N2 O1 Si2 (Cmc2_1), iridium at the silicon position, 1 in 24 | hybrid DFT (HSE06) | a-axis length: 8.950 Å | lattice parameter b: 5.522 Å | cell length c: 4.867 Å | mean distance between the dopant and its 4 nearest neighbours: 1.931 Å | relative change in mean atomic volume: 1.147 %
Co1 Sn2 (I4/mcm), titanium at the cobalt position, 1 in 8 | DFT (r2SCAN) | a-axis length: 6.402 Å | cell length c: 5.429 Å | mean distance between the dopant and its 10 nearest neighbours: 2.792 Å | relative change in mean atomic volume: 2.941 %
NiPtO3 (R-3), S substituting for O, 1 in 24 | DFT (r2SCAN) (remark: not the ground state) | a-axis length: 5.189 Å | cell length c: 13.81 Å | mean distance between the dopant and its 4 nearest neighbours: 2.203 Å | relative change in mean atomic volume: 2.418 %
Ge1 Mo1 Si1 (Cmmm) | DFT (r2SCAN) | a-axis length: 4.619 Å | lattice parameter b: 8.006 Å | cell length c: 4.613 Å | theoretical density: 7.658 g/cm^3 | average distance from each atom to its closest neighbor: 2.618 Å | average distance d_avg from Mo to the 10 nearest atoms: 2.660 Å
Ba1 O3 Ti1 (P2_1/m) | hybrid DFT (HSE06) | a-axis length: 5.684 Å | lattice parameter b: 5.339 Å | cell length c: 6.710 Å | theoretical density: 4.022 g/cm^3 | average distance from each atom to its closest neighbor: 1.982 Å | interaxial angle β in the conventional cell: 109.0 °; vs lab value: Ba1 O3 Ti1 (P4mm): density 6 g/cm³ (300 K)
Bi1 Mg14 Mn1 (P-6m2), calcium at the magnesium position (next to 2 Bi and 10 Mg), 1 in 42 | DFT (r2SCAN) | a-axis length: 6.397 Å | cell length c: 10.29 Å | mean distance between the dopant and its 12 nearest neighbours: 3.285 Å | relative change in mean atomic volume: 1.317 %
Cu1 Ga1 Ir1 Zr1 (F-43m) | DFT (r2SCAN) | a-axis length: 6.289 Å | theoretical density: 11.13 g/cm^3 | average distance from each atom to its closest neighbor: 2.723 Å | average distance d_avg from Ga to the 8 nearest atoms: 2.723 Å
coesite (SiO2), iridium at the silicon position (site 2 of 2), 1 in 8 | hybrid DFT (HSE06) | a-axis length: 7.565 Å | lattice parameter b: 12.00 Å | cell length c: 7.178 Å | mean distance between the dopant and its 4 nearest neighbours: 1.904 Å | relative change in mean atomic volume: 0.934 %